At the DD-RSH-CAM level, Pb incorporated on the Mo sublattice in 3R-MoS2 shows a ZPL for capture of a valence-band hole (initial charge state -2) of 0.76 eV, a Franck–Condon relaxation energy on hole trapping by the -2 charge state of 0.04 eV, a luminescence peak if a centre of charge -2 captures a hole radiatively of 0.72 eV and a FWHM at room temperature of the luminescence from hole capture by a centre of charge -2 of 0.10 eV. According to transition-state theory on ωB97M-V//r2SCAN+rVV10, the reaction O-AlEt2* + O3 → O-AlEt(CH2CH2-OOOH)* (oxidant's insertion; following O-H* + AlEt3 → O-AlEt2* + C2H6; the grafted Al is bonded to one O and one OH of the surface) on α-cristobalite SiO2(101) with 4.9 single Si-OH groups per nm² (slab model with a 1.63 nm² lateral cell) (remark: not checked against measurements; a higher saddle may lie on the way; a lower path may exist; a spin crossing wasn't calculated; a structure isn't fully relaxed; an electron probably moves on adsorption; its electronic state is in doubt; one determinant describes ozone poorly; the surface has already gained unpaired spins) has a log10 of the rate constant in s⁻¹ from the adsorbed state at 100 °C of -2.1, a log10 of the rate constant in s⁻¹ from the adsorbed state at 200 °C of 0.7, a log10 of the rate constant in s⁻¹ from the adsorbed state at 300 °C of 2.6 and a log10 of the rate constant in s⁻¹ from the adsorbed state at 400 °C of 3.9. At the DFT-HSE06 level, a defect pair of Fe incorporated on the Ga sublattice and a F interstitial defect in wurtzite GaN in P63mc (charge -1, spin 5/2, about Cs symmetry, nucleus: Ga with 4 N at 1.90 to 1.96 Å, 3.2 Å from the atom with the most spin, mean of 2 alike) (remark: the isotropic part lacks core polarization) shows a principal value of A(⁶⁹Ga) closest to zero of 2.98 MHz, a ⁶⁹Ga A-tensor eigenvalue of intermediate magnitude of 3.91 MHz and a principal value of A(⁶⁹Ga) with the greatest magnitude of 5.73 MHz. According to r2SCAN+rVV10, fluorinated anatase TiO2(001) with 4.7 terminal F per nm², after adsorption of 1.6 HF per nm² (periodic surface cell, 1.28 nm² in area) (remark: a rebuilt layer, which a real surface needn't reach) has a vacuum level shift relative to the unmodified surface, referenced to the electrostatic potential deep in the slab of -0.54 eV. According to transition-state theory with Eckart tunneling on PBE0-D3(BJ)//ωB97X-D3(BJ), the reaction of RuF5 with HCl to form RuClF4 and HF in the gas phase (remark: the same calculation in ωB97M-V missed its lab check on rates; in ωB97M-V at 300 °C it's limited by collisions, so only an upper bound; overstated, as the saddle lies below the reactants) has a log10 of the bimolecular rate constant in cm³/(molecule·s) at 100 °C (high-pressure limit) of -9.4, a log10 of the bimolecular rate constant in cm³/(molecule·s) at 200 °C (high-pressure limit) of -9.4, a log10 of the bimolecular rate constant in cm³/(molecule·s) at 300 °C (high-pressure limit) of -9.4 and a log10 of the bimolecular rate constant in cm³/(molecule·s) at 400 °C (high-pressure limit) of -9.5. According to DFT-r2SCAN, Os interstitial migration in Mo3 Si1 in Pm-3n has a Bader charge on Os at the saddle point of -1.62 e, a magnetic moment of Os at the transition state of 0 μB, a transition-state relaxation volume of 26.0 Å³, a shortest Os–Si separation in the transition-state geometry of 2.11 Å and a shortest Os–Mo separation in the transition-state geometry of 2.44 Å. According to ωB97M-V/C-PCM//B3LYP-D4, the aqueous hydrolysis of the Si–H bond of Si(OSiH3)(SiH3)2–H with the help of NH3 (Si native oxide model cluster) (plus 3 explicit H2O, etchant conc. 1 M, proceeding associatively) (remark: this method missed its lab check; the change with temperature is unreliable) has a lg(k/s⁻¹) per bond from Eyring theory at 80 °C and c(etchant) = 1 mol/L of 0.4. According to r2SCAN on r2SCAN+rVV10 geometries, a surface O atom (bonded to 3 Al, and to C of the adsorbate; 0.1 Å below the adsorbate-free surface's top heavy atom) beside intact adsorbed CH2 on clean α-Al2O3(0001) (adsorbate coverage of 0.73 per nm²) has a ground-state Bader charge of O of -1.41 e and a QTAIM charge of O in the presence of the core hole, including the hole's charge of -0.83 e. At the DFT-HSE06 level, Ge self-diffusion along the Σ9 (221)[1-10] symmetric tilt grain boundary in diamond-cubic Ge (with charge 0) (remark: not checked against measurements) shows an Em of the Ge vacancy along [1-10] of 0.44 eV, an Em of the Ge vacancy along [11-4] of 0.70 eV, a Ge self-interstitial migration energy along [1-10] of 0.51 eV and a Ge self-interstitial migration energy along [11-4] of 1.18 eV. At the rev-vdW-DF2 level, Al(CH3)Cl2 adsorbed on Al-terminated NiAl(100) (remark: this method missed its lab check) shows an adsorption energy ΔE_ads (exothermic negative) of -2.57 eV and a ΔEf [Al(s), CH4(g), HCl(g), H2(g) reference] of -4.11 eV. At the HISS level, a Ga dangling bond (backed by two As and one O) with added OH near the interface of Al2O3 on Ga-terminated GaAs(001) (0.7 Å deep in GaAs, from interface 1 at its cation-terminated top (001) face bordering Al2O3) (remark: one site in one model; the site was built around H, so may be tight; a lower structure may be missing; the passivant also bonds to other atoms; its depth differs with its charge; not checked against measurements) shows a ΔE of passivation with O2 and H2 molecular references at EF = E_midgap(GaAs), negative = exothermic of -4.12 eV and an energy of passivation by H2O with release of 1/2 H2 (exothermic if negative), Fermi level at mid-gap of GaAs of -1.36 eV. At the r2SCAN on r2SCAN+rVV10 geometries level, the reaction W-O + H2S → W-SH + H-O of one molecule with one W-O bond in a-WO3 (for one 1.94 Å W–O bond chosen for its low-energy transition state, attacked W coordinated by 5 O, leaving O by 2 W, W–O–W angle 105°) (remark: barely checked against measurements; a learned potential made the glass; other bonds change too; its cells are open ones, with large voids; probably about 0.2 eV too low, to judge by coupled cluster on molecules; the search is unsure in glasses with a metal; the attacked bond doesn't fully break) shows an Ea (from the molecule's lowest state next to the bond) of 0.71 eV. At the harmonic transition-state theory on RPBE//rev-vdW-DF2 level, the elementary step HCOOH* → HCO* + OH* over Ru(0001) in the presence of 2.9 preadsorbed CH2CHCH2 species per nm² (slab area 1.02 × 10⁻¹⁴ cm² per cell) shows a log10(kf/s⁻¹) at 200 °C of 7.7, a log10(kf/s⁻¹) at 300 °C of 8.5 and a log10(kf/s⁻¹) at 400 °C of 9.1. According to RPBE on rescaled r2SCAN geometries, a freestanding 0.71 nm (111) film of Au in Fm-3m (3-atomic-layer slab, ordered H adsorption on the top side at a coverage of 6.8 × 10¹⁴ atoms/cm², conduction along [10-1] at 300 K) (remark: not checked against measurements) has a ballistic conductance per unit width of 5.93 G₀/nm, a ballistic conductance per unit area of 0.632 ×10¹⁵ S/m², a (G_bal/A)/(G_bal/A)_bulk of 0.724, a conductivity relative to bulk at the same constant relaxation time of 0.569 and a ballistic conductance relative to the clean film along the same crystal direction of 0.679. At the DD-r2SCAN level, Br on O's site in bixbyite In2O3 in Ia-3 (net spin 0 μB at charge +3 and 1 μB at charge +2) shows a configuration-coordinate difference ΔQ between the q = +3 and q = +2 equilibrium geometries of 5.64 amu^½ Å and a largest shift in atomic position between the relaxed +3 and +2 charge states of 0.36 Å. At the r2SCAN-D4//ωB97X-D3(BJ) level, the reactant complex of the gas-phase protolysis TaF5 + CH3C(O)OH → Ta(CH3C(O)O)F4 + HF (singlet) (remark: not checked against measurements) shows a H(298 K) − ΣH(free reactants, 298 K) of -123.6 kJ/mol. At the transition-state theory on RPBE with r2SCAN+rVV10's prefactor level, an adsorbed Pd monomer at a type-B step (triangular microfacet) on Cu(111) (remark: the same calculation in r2SCAN+rVV10 missed its lab check on barriers; the prefactor is assumed, and may be tenfold off) shows a per-path rate constant for interlayer exchange down the step at 25 °C of 1.7e+10 s⁻¹ and a per-path rate constant for interlayer exchange down the step at 100 °C of 4.4e+10 s⁻¹. According to PBEsol on HSE06 geometries, a defect pair of Ba incorporated on the Hf sublattice and Nb incorporated on the Hf sublattice in baddeleyite-type HfO2 (charge -2, spin 1/2, about C1 symmetry, nucleus: Hf with 7 O at 2.05 to 2.23 Å, 3.37 Å from the atom with the most spin) (remark: hardly checked against measurements for such a metal; the isotropic part lacks core polarization) has a Hf-177 isotropic HFCC of 20.1 MHz and a dipolar ¹⁷⁷Hf hyperfine coupling constant T (A∥ = a_iso + 2T) of 0.41 MHz. At the r2SCAN+rVV10 level, the band of the scissor of SH2 bonded to Zn (2 modes per cell) at the reacting site after the step S-H* + HfCl4 → S-HfCl3* + HCl on zincblende ZnS(110) surface with one H2S adsorbed per surface Zn atom and 1/3 of the molecules dissociated to SH + H (computational cell 1.2 nm² in area) (remark: not checked against measurements; the product may have lower forms) shows an infrared band strength per cell for out-of-plane polarisation of 0.3 km/mol. According to RPBE on r2SCAN geometries, Sn incorporated on the Ru sublattice in Ru1 Ti1 in Pm-3m (chemical potentials bounded by the elemental phases or spontaneous vacancy formation, competing compounds not considered) (remark: not checked against measurements) has a heat of solution of bulk tin at the Ru-rich limit of 1.98 eV and a heat of solution of bulk tin at the Ti-rich limit of 0.50 eV. At the DFT-r2SCAN level, the 90 O atoms in In-Ga-Zn oxide (amorphous, 5:1:6 metal atomic ratio) (quenched structure 5, no defects) (remark: not checked against measurements; a learned potential made the glass) shows a mean initial-state ΔEB(O 1s) of the 4 atoms bonded to 2 In, 1 Ga and 1 Zn (vs. mean of all O) of 0.11 eV, an average initial-state chemical shift in O 1s binding energy for the 9 atoms coordinated to 2 In and 1 Zn, with respect to the mean over all oxygen atoms of -0.25 eV, an average initial-state chemical shift in O 1s binding energy for the 20 atoms coordinated to 2 In and 2 Zn, with respect to the mean over all oxygen atoms of -0.04 eV, an average initial-state O 1s binding energy shift of the 5 atoms coordinated by 3 In, relative to the average over all O atoms of -0.48 eV, an average initial-state chemical shift in O 1s binding energy for the 14 atoms coordinated to 3 In and 1 Zn, with respect to the mean over all oxygen atoms of 0.08 eV and a mean initial-state ΔEB(O 1s) of the 4 atoms bonded to 1 In, 1 Ga and 1 Zn (vs. mean of all O) of 0.21 eV. At the r2SCAN+rVV10 level, the reaction Si-CH3 + H2S → Si-SH + CH4 of one molecule with one Si-CH3 bond in OSG network (SiCOH) of composition Si30C10O55H30 with a third as many CH3 groups as silicon atoms (post-reaction structure, single representative site, starting from Si-C length 1.83 Å, attacked Si coordination 3 O + 1 C, leaving C coordination 3 H + 1 Si, angles at C of 110, 111 and 112 deg to the bond) (remark: the glass is a bond-switching model) shows a q_Bader(attacked Si) of 3.13 e and a q_Bader(S of the molecule) of -0.67 e. At the ωB97M-V/SMD//B3LYP-D4 level, aqueous Hf-O scission with HF2⁻ as the etching species (Hf(OH)3-OHf(OH)3 cluster for HfO2) (extra explicit waters: 6, etchant: 1 M, path: new group binds to the metal first) (remark: this method missed its lab check; includes the metal's uptake of water; the metal may hold too few waters; forms with a further bridge, which can be much lower, were left out) shows an electronic energy of the product complex relative to the isolated reactants of -244.1 kJ/mol. According to DFT-r2SCAN, an O atom (bonded to 3 In and 1 Zn at 1.97 to 2.25 Å) in amorphous In-Zn oxide (In:Zn = 2:1) (defect-free, quenched sample 6) (remark: such values missed their lab check; a learned potential made the glass) has a ¹⁷O quadrupolar coupling constant C_Q of 2.12 MHz and a η (EFG) of 0.40.